compound, symmetry, system, method, remark, result, expt.
trigonal In3Pt4Y2, "P-3m1, trigonal", -, AM05, -, density of states within about 0.2 eV of the Fermi level 0.474 states/eV per atom, -
ε-Bi2O3, -, "[100] axis strained by +2%, remaining dimensions unchanged", DFT (PBEsol), -, "median energy of the optical transitions 5.663 eV; energy relative to the unstrained cell 0.271 meV/atom; uniaxial stress, positive in tension 0.437 GPa", -
GeO2, I41/amd, -, HSE06 hybrid DFT, doubtful: two programs disagree under PBEsol, energy of formation -1.63 eV/atom, GeO2 (phase not stated): formation enthalpy = -580 kJ/mol (298 K)
orthorhombic Si4TiV, "F222, orthorhombic", +3% (001) biaxial strain, r2SCAN meta-GGA, -, lattice constant a 4.802 Å; lattice constant b 8.327 Å; lattice constant c 8.333 Å; density 4.209 g/cm³; mean distance to the nearest neighbour 2.491 Å; shortest distance from V to its first shell of neighbours 2.518 Å, -
rhombohedral Ag5Pt3, "R-3m, rhombohedral", -, r2SCAN meta-GGA, -, shear modulus (Hill average) 46.09 GPa; Young's modulus (Hill average) 126.1 GPa; elastic constant C11 252.2 GPa; elastic constant C12 131.6 GPa; elastic constant C13 108.8 GPa; elastic constant C33 236.4 GPa, -
rhombohedral K3SeTaTe3, "R3m, rhombohedral", uniaxially strained by -1% along [0001], r2SCAN meta-GGA, -, calculated smallest direct gap 1.619 eV, -
permingeatite (Cu3SbSe4), -, -2.25% (110) biaxial strain, r2SCAN meta-GGA, -, strain normal to the (110) plane 2.261 %, -
hexagonal ordered In0.25Al0.75Se, "P63mc, hexagonal", -, r²SCAN+D3(BJ), -, volume 25.9 Å³/atom, -